r2SCAN predicts that La4PdGa in C2/c has a R(450 nm) of 59 %, a R(550 nm) of 65 %, a R(633 nm) of 64 % and a R(650 nm) of 64 %.